Computed values

Pb3CuGe5O14 (space group C2/c) by r²SCAN -> effective density of states for holes at room temperature 3.4e+20 per cm³, separation of the two highest valence bands in the VBM spin channel 0.00 eV, energy separation between the spin-up and spin-down valence-band maxima 0.19 eV